DFT results

[LAK on r²SCAN geometries] AlAs:Zn (F-43m, [Zn] = 1.4×10²¹ cm⁻³, 6.25% of the Al sublattice), neutral dopants on a regular lattice, r2SCAN cell of the dopant-free crystal, SOC off (remark: the same calculation in HSE06 missed its lab check): hole optical effective mass = 0.589 mₑ, intraband plasma frequency = 1.79 eV